Crystal  Symmetry  Method  Remark  Formation energy per atom [eV/atom]
RbLiCu2Br4  I222  MS2  doubtful: it includes the strain energy of another functional's geometry  -1.01
V4Pd  Fmmm  PET-OMat-S (machine-learned potential)  -  -0.09
Ca2SCl2  P-3m1  rev-vdW-DF2  -  -2.49
Rb2AsI5  I4mm  PBEsol  -  -1.03
CsRbLi3Br5  Cm  r2SCAN  -  -1.94
Ru4PtNi  Cmmm  LDA  doubtful: it includes the strain energy of another functional's geometry  0.05
ScZnGaO4  Imma  LDA  doubtful: it includes the strain energy of another functional's geometry  -2.68
Rb2CaZnF6  Fm-3m  rev-vdW-DF2  -  -3.10
Ti3Ag2Ga  P4/mmm  optB88-vdW  -  -0.10
In2Al4N5P  P3m1  HSE06  -  -0.69
Hf4N3O  Cmmm  HSE06  -  -1.86
GaAl5Sb3As3  P3m1  PET-OMAD-S (machine-learned potential)  -  -0.22
Mg2Pt4Zn2B  I4/mmm  PBEsol  -  -0.56
iodine monofluoride  P21/c  rVV10  -  -1.17
Rb2YbCl4  I4/mmm  PBEsol  -  -2.15
HfPtS2Se2  C2/m  r2SCAN  doubtful: it includes the strain energy of another functional's geometry  -0.95
HfZrAl2  Amm2  r2SCAN  -  -0.49
ZrHf2S3Se3  P3m1  optB88-vdW  -  -1.65
MgHg2Be2ZnS6  Cm  SevenNet-0 (machine-learned potential)  -  -0.70
SnCdS2  R-3m  PBEsol  -  -0.50
Ag8SF6  R-3  PBEsol+D3(BJ)  doubtful: it includes the strain energy of another functional's geometry  -0.67
HfTi2Cu3  P-3m1  PBEsol  -  -0.06
Sr2PdAg  R3m  PET-MAD-S 1.6 (machine-learned potential)  -  -0.38
SiBiS3  P-31m  r2SCAN+D3(BJ)  -  -0.62
HfCu4Pt  F-43m  r2SCAN  -  -0.43
V6IrAu  Pm-3  PBEsol  -  -0.30
TiAuGa2  P4/mmm  RPA@r2SCAN  -  -0.42
AgCd2GaSe2S2  Fmm2  LDA  -  -0.55
TiCo2P2  P-3m1  PBEsol  -  -0.93
Cs2RbKCl3F  Pm  PBEsol  -  -2.13
Hf6CdAg5  Cmm2  r2SCAN+rVV10  -  -0.11
YRhTe  F-43m  PET-MAD-S 1.6 (machine-learned potential)  -  -1.23